benzaldehyde adsorbed on amorphous Al2O3 with 7.2 OH per nm², molecular adsorption, coverage 0.90 nm⁻²
functional: RPBE-D3//r²SCAN+rVV10
remark: not checked against measurements; one small patch, and a learned potential made the glass; the surface is metastable, as it has a lower form
binding energy to the surface (negative if bound): -1.04 eV

SiMe2(NMe2)2 adsorbed on α-cristobalite SiO2(101) with 2.4 OSiMe3 and 2.4 OH per nm², molecular adsorption, coverage 0.61 nm⁻²
functional: rev-vdW-DF2//r²SCAN+rVV10
remark: not checked against measurements; one of several forms of this termination
binding energy to the surface (negative if bound): -0.52 eV

H2O2 adsorbed on hydroxylated bixbyite Y2O3(111), with 3.1 bridging OH per nm², coverage 0.52 per nm², intact
functional: ωB97M-V//r²SCAN+rVV10
remark: not checked against measurements; at best metastable, as a reacted form is lower in r2SCAN+rVV10; a bond of the surface opens
binding energy to the surface (negative if bound): -1.38 eV

WF6 on hydroxyl-covered rutile SnO2 (110) with μ1-OH and bridging OH densities of 4.7 and 4.7 nm⁻², respectively, molecular adsorption, coverage 0.78 nm⁻²
functional: ωB97M-V//r²SCAN+rVV10
remark: not checked against measurements; depends on the slab's thickness
binding energy to the surface (negative if bound): -0.63 eV

Rh(211) with adsorbed Rh(CH2CHCH2)(CO)2
functional: RPBE//rev-vdW-DF2
remark: the same calculation in rev-vdW-DF2 missed its lab check
ΔE_ads (negative for stable adsorption): -2.30 eV
ΔE_form (ref. Rh(s), CH4(g), H2O(g), H2(g)): 5.42 eV

TiCp(NMe2)3 adsorbed on bare Cu(111), molecular adsorption, coverage 0.67 nm⁻²
functional: r²SCAN+rVV10
remark: this method missed its lab check
binding energy to the surface (negative if bound): -1.20 eV

SiMe4 adsorbed on Si(100)-(2×1), with one OH and one H on each dimer, and every OH on the same side of the row, coverage 0.85 per nm², intact
functional: rev-vdW-DF2//r²SCAN+rVV10
remark: not checked against measurements
binding energy to the surface (negative if bound): -0.36 eV

O3 adsorbed on Ir(211)
functional: rev-vdW-DF2
remark: this method missed its lab check; a stray imaginary mode, so a lower structure may lie near; some starts fell apart, so it may be short-lived
ΔE_ads (negative for stable adsorption): -3.58 eV
formation energy referenced to gas-phase H2O and H2: 5.01 eV

monatomic Br adsorbate on a slab of Ru(0001) with H filling every fcc hollow, at an adsorbate coverage of 0.99 per square nanometre
functional: r²SCAN+rVV10
remark: not checked against measurements; a bond of the surface opens
binding energy to the surface (negative if bound): -2.43 eV
E(adsorbate/surface) − E(surface) − ½E(Br2): -1.26 eV

AlMe2Cl adsorbed on Co(0001), with a full layer of H in fcc hollows, molecular adsorption, coverage 1.19 nm⁻²
functional: r²SCAN+rVV10
remark: not checked against measurements; counts from the monomer, though the vapour can be largely dimers
binding energy to the surface (negative if bound): -0.59 eV

SiHMe3 adsorbed on hydroxylated monoclinic HfO2(-111), with 2.3 terminal OH and 2.3 bridging OH per nm², molecular adsorption, coverage 0.76 nm⁻²
functional: r²SCAN+rVV10
remark: not checked against measurements
binding energy to the surface (negative if bound): -0.80 eV

acetone adsorbed on hydroxylated monoclinic ZrO2(-111), with 4.5 bridging OH per nm², molecular adsorption, coverage 0.75 nm⁻²
functional: r²SCAN+rVV10
remark: not checked against measurements; a bond of the surface opens
binding energy to the surface (negative if bound): -1.35 eV